DFT results

SiO2/Si(001), Si dangling bond (backed by three Si, a model of the Pb1 centre) (charge -1; 0.4 Å into the Si from the interface; nearest its centre are Si at 0.0 Å, Si at 2.3 Å and Si at 2.4 Å) in a stack; PBEsol on HSE06 geometries (remark: atoms' shifts narrowly missed their lab check; one small model of the interface); initial-state O 1s binding-energy shift caused by the defect (one atom 3.5 Å from the defect's centre, the lower in value of 2 sorts there): -0.54 eV; initial-state O 1s binding-energy shift caused by the defect (mean over 2 atoms 3.5 Å from the defect's centre, the higher in value of 2 sorts there): -0.42 eV; initial-state O 1s binding-energy shift caused by the defect (one atom 3.7 Å from the defect's centre): -0.44 eV; initial-state Si 2p binding-energy shift caused by the defect (one atom 3.7 Å from the defect's centre): -0.48 eV; initial-state Si 2p binding-energy shift caused by the defect (mean over 3 atoms 3.9 Å from the defect's centre, the lower in value of 2 sorts there): -0.43 eV; initial-state Si 2p binding-energy shift caused by the defect (one atom 3.9 Å from the defect's centre, the higher in value of 2 sorts there): -0.38 eV
F segregant at the O-terminated Rh(111)/SiO2(0001) coincidence interface (SiO2 as α-quartz), 1 solute per 0.81 nm², 13:4 surface unit cell match, twist angle 13.9°, SiO2 strain -1.5% and -1.5%; RPBE (remark: the same calculation in r2SCAN missed its lab check; an idealized interface, with no sites tried inside the SiO2; a lower, rearranged form isn't counted; the fracture surfaces are metastable; the bare oxygen-rich face may have a lower form); Rice-Wang change in the work of separation per solute atom (negative if embrittling) (solute on the Rh fracture surface): -2.00 eV
Ga2O3 with an amorphous structure, Ga atom (with a share of the trapped electrons; neighbours O at 1.84, 1.89 and 1.94 Å; nearest metal Ga at 2.46 Å; 1.8 Å from the defect) at an O vacancy holding one H (charge -1; as H on metal; the missing O was bonded to 3 Ga; nearest metals Ga at 1.3 Å, Ga at 1.8 Å, Ga at 2.5 Å, Ga at 3.0 Å and Ga at 3.1 Å); r²SCAN (remark: a learned potential made the glass; metals trap two of the electrons, and in HSE06 such forms are almost never as stable as charge +1); gain of s electrons in the atom's sphere (relative to the same atom without the defect): 0.11
the aqueous oxidation of the Si-Si bond of SiF3-Si(SiH3)3 (a cluster model of silicon) by H2O2, 3 further explicit waters, etchant at 1 mol/L, multistep oxidation; ωB97M-V/SMD//B3LYP-D4 (remark: this method missed its lab check); electronic energy of the reactant complex relative to the separated reactants: -30.7 kJ/mol; electronic energy of the first transition state relative to the separated reactants (Si-O forms and H transfer): -23.5 kJ/mol; electronic energy of the intermediate relative to the separated reactants (adduct): -34.1 kJ/mol; electronic energy of the second transition state relative to the separated reactants (Si-O forms, Si-Si breaks, O-O breaks and H transfer): -1.9 kJ/mol; electronic energy of the product complex relative to the separated reactants: -559.2 kJ/mol
gaseous CF3OCHF2, name: difluoromethyl trifluoromethyl ether; B2GP-PLYP-D3(BJ)//ωB97X-D3(BJ); vertical ionization energy: 13.88 eV
IrAl (Pm-3m), slip by 1/2[1-11] on (110); r²SCAN; slip vector length: 2.593 Å
hydroxylated monoclinic ZrO2 (-111) surface with a bridging OH density of 4.5 nm⁻², MoO2Cl2 adsorbed on a full inhibitor layer of (dimethylamino)trimethylsilane (bound by SiMe3(NMe2) + H* → SiC3H9* + C2H7N; 3.0 per nm²), less one molecule per cell,, 1.33 nm² slab cell, gas phase at 10 Pa; transition-state theory on r²SCAN+rVV10 (remark: not checked against measurements; with estimated vibrations); log10 of the equilibrium fractional coverage by the intact molecule, ignoring reactions (400 °C): -0.6
two-atom system of uncharged Ag and Cd in free space, lowest electronic state found, unrestricted calculation; scalar-relativistic r²SCAN; expectation value of S² (1.4 Å apart): 0.76; expectation value of S² (1.5 Å apart): 0.76; expectation value of S² (1.6 Å apart): 0.76; expectation value of S² (1.8 Å apart): 0.76; expectation value of S² (2 Å apart): 0.76; expectation value of S² (2.2 Å apart): 0.76
two-atom system of uncharged Nb and In in free space, b = 0 trajectory on the lowest electronic state found, as a function of relative translational energy; scalar-relativistic ωB97M-V (remark: not checked against measurements); distance of closest approach (at 1 eV): 2.155 Å; distance of closest approach (at 3 eV): 2.025 Å; distance of closest approach (at 10 eV): 1.776 Å; distance of closest approach (at 30 eV): 1.504 Å; distance of closest approach (at 100 eV): 1.199 Å; distance of closest approach (at 300 eV): 0.937 Å
gas-phase oxidative addition of H2 to Pt(CH3)2(CO) to form PtH2(CH3)2(CO); ωB97M-V//ωB97X-D3(BJ) (remark: this method missed its lab check on activation energies; strong spin-orbit coupling is left out); transition-state enthalpy at 298 K (relative to the separated reactants, triplet path, step 1 of 2): 180.2 kJ/mol
Li adatom on a free-standing GaS monolayer containing a single top-layer S vacancy; RPBE on r²SCAN+rVV10 geometries (remark: not checked against measurements); barrier to pass through the sheet from where it lands (from above): 1.38 eV; barrier to pass through the sheet from where it lands (from below): 1.58 eV
gas-phase silyl group transfer between Nb(CH3)3Cl2 and SiH4 producing Nb(SiH3)(CH3)2Cl2 and CH4; transition-state theory with Eckart tunneling on r²SCAN-D4//ωB97X-D3(BJ) (remark: not checked against measurements); log10 of the rate constant in cm³ molecule⁻¹ s⁻¹ (100 °C, high-pressure limit): -28.5; log10 of the rate constant in cm³ molecule⁻¹ s⁻¹ (200 °C, high-pressure limit): -25.3; log10 of the rate constant in cm³ molecule⁻¹ s⁻¹ (300 °C, high-pressure limit): -23.2; log10 of the rate constant in cm³ molecule⁻¹ s⁻¹ (400 °C, high-pressure limit): -21.7